Calculated properties

formula; space group; system; functional; remark; ³³S HFC tensor principal component (smallest in magnitude) [MHz]; principal component of A(³³S) with the second-largest magnitude [MHz]; ³³S principal hyperfine coupling constant of largest magnitude [MHz]
α-quartz SiO2; P3_221, no. 154; complex formed by a Zr substitutional on Si and a S substitutional on O, charge +1, spin 1/2, about C1 symmetry, nucleus: S with 1 Si at 2.13 Å and 1 Zr at 2.75 Å, part of the defect and with the most spin; DFT-HSE06; the isotropic part lacks core polarization; -64.0; -65.7; 187